Ca3 Ge4 Pd4 (No. 217); DFT (r2SCAN); palladium 4d occupation number per atom 9.3; Pd 4d-band center vs. EF (occupied states) -3.82 eV; germanium 4s occupation number per atom 1.6; Ge 4s-band center vs. EF (occupied states) -8.92 eV; germanium 4p occupation number per atom 3.3; Ge 4p-band center vs. EF (occupied states) -2.96 eV
Cr2GaN (P63/mmc); DFT (r2SCAN); chromium 3d occupation number per atom 4.8; Cr 3d-band center vs. EF (occupied states) -2.79 eV; gallium 4s occupation number per atom 1.1; Ga 4s-band center vs. EF (occupied states) -7.08 eV; gallium 4p occupation number per atom 2.3; Ga 4p-band center vs. EF (occupied states) -3.97 eV
Au2 Ir1 Zn3 Zr3 (No. 189); DFT (r2SCAN); zinc 3d occupation number per atom 9.9; Zn 3d-band center vs. EF (occupied states) -7.28 eV
Ca3 O9 Si2 Sn1 (No. 14); DFT (r2SCAN); tin 5s occupation number per atom 0.7; tin 5s band centre (filled states only, valence band top at zero) -6.18 eV; tin 5p occupation number per atom 0.9; tin 5p band centre (filled states only, valence band top at zero) -3.57 eV; silicon 3p occupation number per atom 0.9; silicon 3p band centre (filled states only, valence band top at zero) -3.96 eV
B4 Ho1 Ru1 (No. 55); DFT (r2SCAN); holmium 5d occupation number per atom 2.0; Ho 5d-band center vs. EF (occupied states) -4.37 eV; ruthenium 4d occupation number per atom 7.0; Ru 4d-band center vs. EF (occupied states) -3.37 eV; boron 2p occupation number per atom 2.5; B 2p-band center vs. EF (occupied states) -4.82 eV
Mg2 N4 Sc1 Ta1 (No. 10); DFT (r2SCAN); scandium 3d occupation number per atom 1.4; scandium 3d band centre (filled states only, valence band top at zero) -2.84 eV; tantalum 5d occupation number per atom 2.7; tantalum 5d band centre (filled states only, valence band top at zero) -4.05 eV; nitrogen 2p occupation number per atom 4.5; nitrogen 2p band centre (filled states only, valence band top at zero) -2.76 eV
Co2 Sc1 Zr1 (No. 123); DFT (r2SCAN); scandium 3d occupation number per atom 1.9; Sc 3d-band center vs. EF (occupied states) -1.84 eV; zirconium 4d occupation number per atom 3.2; Zr 4d-band center vs. EF (occupied states) -2.41 eV; cobalt 3d occupation number per atom 7.8; Co 3d-band center vs. EF (occupied states) -2.08 eV
C₁₃H₂₃BN₂ (No. 4); r²SCAN+rVV10; nitrogen 2p occupation number per atom 3.0; nitrogen 2p band centre (filled states only, valence band top at zero) -6.09 eV
Ba3V2Se8 (R-3m); r²SCAN+rVV10; barium 5p occupation number per atom 6.0; barium 5p band centre (filled states only, valence band top at zero) -13.05 eV; vanadium 3d occupation number per atom 3.8; vanadium 3d band centre (filled states only, valence band top at zero) -2.50 eV; selenium 4p occupation number per atom 4.8; selenium 4p band centre (filled states only, valence band top at zero) -2.23 eV
Ba2PdCuBi2 (P-6m2); r²SCAN+rVV10; bismuth 6s occupation number per atom 1.8; Bi 6s-band center vs. EF (occupied states) -10.45 eV; bismuth 6p occupation number per atom 4.4; Bi 6p-band center vs. EF (occupied states) -1.92 eV
Ag2 Pd1 Sc1 (No. 216); DFT (r2SCAN); scandium 3d occupation number per atom 1.7; Sc 3d-band center vs. EF (occupied states) -2.40 eV; palladium 4d occupation number per atom 9.4; Pd 4d-band center vs. EF (occupied states) -2.96 eV; silver 4d occupation number per atom 9.8; Ag 4d-band center vs. EF (occupied states) -5.14 eV
Mg2 Rh3 V1 (No. 65); DFT (r2SCAN); vanadium 3d occupation number per atom 3.7; V 3d-band center vs. EF (occupied states) -2.95 eV; rhodium 4d occupation number per atom 8.6; Rh 4d-band center vs. EF (occupied states) -2.94 eV
As2 Au1 (No. 205); DFT (r2SCAN); gold 5d occupation number per atom 9.3; Au 5d-band center vs. EF (occupied states) -5.56 eV; arsenic 4s occupation number per atom 1.8; As 4s-band center vs. EF (occupied states) -11.11 eV; arsenic 4p occupation number per atom 3.4; As 4p-band center vs. EF (occupied states) -3.79 eV
Bi1 Cl6 Mn1 Rb1 (No. 163); r²SCAN+U+rVV10; rubidium 4p occupation number per atom 6.0; rubidium 4p band centre (filled states only, valence band top at zero) -8.95 eV; bismuth 6s occupation number per atom 2.0; bismuth 6s band centre (filled states only, valence band top at zero) -8.95 eV; bismuth 6p occupation number per atom 1.8; manganese 3d occupation number per atom 5.2
PdCuAu6 (P4/mmm); DFT (r2SCAN); palladium 4d occupation number per atom 9.5; Pd 4d-band center vs. EF (occupied states) -2.10 eV; copper 3d occupation number per atom 9.8; Cu 3d-band center vs. EF (occupied states) -2.24 eV; gold 5d occupation number per atom 9.8; Au 5d-band center vs. EF (occupied states) -4.33 eV
SrIrPdAl5 (Imm2); DFT (r2SCAN); iridium 5d occupation number per atom 8.3; Ir 5d-band center vs. EF (occupied states) -3.21 eV; palladium 4d occupation number per atom 9.3; Pd 4d-band center vs. EF (occupied states) -4.23 eV; aluminum 3p occupation number per atom 2.2; Al 3p-band center vs. EF (occupied states) -3.30 eV
Co4NiIn5 (P4/mmm); DFT (r2SCAN); indium 5p occupation number per atom 2.4; In 5p-band center vs. EF (occupied states) -4.07 eV
LiCrV(P2O7)2 (P1); r²SCAN+U; oxygen 2p occupation number per atom 5.0; oxygen 2p band centre (filled states only, valence band top at zero) -3.92 eV
Sb2 Sc1 Sr2 (No. 72); r²SCAN+rVV10; scandium 3d occupation number per atom 1.9; scandium 3d band centre (filled states only, valence band top at zero) -1.66 eV; antimony 5s occupation number per atom 1.7; antimony 5s band centre (filled states only, valence band top at zero) -9.39 eV; antimony 5p occupation number per atom 4.6; antimony 5p band centre (filled states only, valence band top at zero) -2.50 eV
Al1 Ba2 Si3 Zn4 (No. 115); DFT (r2SCAN); silicon 3p occupation number per atom 3.9; Si 3p-band center vs. EF (occupied states) -2.52 eV
Bi1 Ir1 S2 (No. 166); DFT (r2SCAN); bismuth 6s occupation number per atom 1.9; Bi 6s-band center vs. EF (occupied states) -10.88 eV; bismuth 6p occupation number per atom 2.8; Bi 6p-band center vs. EF (occupied states) -2.87 eV; iridium 5d occupation number per atom 7.6; Ir 5d-band center vs. EF (occupied states) -3.01 eV
C₅H₅O₂N₃ (No. 11); r²SCAN+rVV10; nitrogen 2p occupation number per atom 3.3; nitrogen 2p band centre (filled states only, valence band top at zero) -5.21 eV
Ag1 S4 Ta2 (No. 164); r²SCAN+rVV10; silver 4d occupation number per atom 9.9; Ag 4d-band center vs. EF (occupied states) -4.42 eV; tantalum 5d occupation number per atom 3.9; sulfur 3p occupation number per atom 4.5; S 3p-band center vs. EF (occupied states) -4.01 eV
As2 K2 Mo1 O9 (No. 14); DFT (r2SCAN); arsenic 4p occupation number per atom 1.2; arsenic 4p band centre (filled states only, valence band top at zero) -4.35 eV; oxygen 2p occupation number per atom 4.9; oxygen 2p band centre (filled states only, valence band top at zero) -2.09 eV
As4 La2 Rh3 Ti1 (No. 115); DFT (r2SCAN); lanthanum 5d occupation number per atom 2.2; La 5d-band center vs. EF (occupied states) -2.80 eV; lanthanum 4f occupation number per atom 0.2; La 4f-band center vs. EF (occupied states) -1.83 eV; titanium 3d occupation number per atom 2.9; Ti 3d-band center vs. EF (occupied states) -1.85 eV
Au2 In1 Rh1 Sr8 (No. 10); DFT (r2SCAN); rhodium 4d occupation number per atom 9.2; Rh 4d-band center vs. EF (occupied states) -1.66 eV; gold 5d occupation number per atom 9.9; Au 5d-band center vs. EF (occupied states) -4.85 eV; indium 5s occupation number per atom 1.8; In 5s-band center vs. EF (occupied states) -5.26 eV
Pd6 Sb2 Sn1 (No. 189); DFT (r2SCAN); palladium 4d occupation number per atom 9.4; Pd 4d-band center vs. EF (occupied states) -3.34 eV; tin 5s occupation number per atom 1.4; Sn 5s-band center vs. EF (occupied states) -8.39 eV; tin 5p occupation number per atom 2.6; Sn 5p-band center vs. EF (occupied states) -4.20 eV
C₄H₁₂Cl₂PdS₂ (No. 14); r²SCAN+rVV10; chlorine 3p occupation number per atom 5.5; chlorine 3p band centre (filled states only, valence band top at zero) -1.70 eV
Ni1 S1 (No. 136); DFT (r2SCAN); nickel 3d occupation number per atom 8.7; Ni 3d-band center vs. EF (occupied states) -2.33 eV; sulfur 3p occupation number per atom 4.6; S 3p-band center vs. EF (occupied states) -4.67 eV
C₈H₁₉ClGaN (No. 2); r²SCAN+rVV10; gallium 4p occupation number per atom 1.0; gallium 4p band centre (filled states only, valence band top at zero) -2.78 eV; carbon 2p occupation number per atom 3.1; carbon 2p band centre (filled states only, valence band top at zero) -4.40 eV; chlorine 3p occupation number per atom 5.5; chlorine 3p band centre (filled states only, valence band top at zero) -2.03 eV
Ag1 F5 H4 (No. 88); DFT (r2SCAN); silver 4d occupation number per atom 10; silver 4d band centre (filled states only, valence band top at zero) -0.39 eV; hydrogen 1s occupation number per atom 0.3; hydrogen 1s band centre (filled states only, valence band top at zero) -7.80 eV; fluorine 2p occupation number per atom 5.6; fluorine 2p band centre (filled states only, valence band top at zero) -4.53 eV
Eu1 Np1 O8 P2 (No. 2); r²SCAN+U; europium 5d occupation number per atom 1.0; Eu 5d-band center vs. EF (occupied states) -5.36 eV; europium 4f occupation number per atom 6.5; Eu 4f-band center vs. EF (occupied states) -0.82 eV; neptunium 6d occupation number per atom 1.2; Np 6d-band center vs. EF (occupied states) -5.68 eV